PET-MAD-S 1.6 (machine-learned potential) gives orthorhombic ordered Mg0.2Zn0.8Se0.8Te0.2 (Imm2) a G_Hill of 25.77 GPa, a Young's modulus (Voigt–Reuss–Hill average) of 66.83 GPa, a Poisson's ratio (Voigt–Reuss–Hill average) of 0.297, a longitudinal wave velocity of the polycrystalline aggregate of 4.250 km/s, a speed of sound (shear waves, polycrystal) of 2.285 km/s and a Debye temperature from elastic wave velocities of 261.4 K.